First-principles data

HSE06, with r2SCAN's spin-orbit correction and a shift set by hand gives ordered MgSn0.5Ge0.5P2 [I-4] (light: 520, lifetime: 1, gap: HSE06, bands: semilocal, shift: -0.21) (remark: with an input set by hand) a calculated energy gap of the cell's light-absorbing material of 2.05 eV.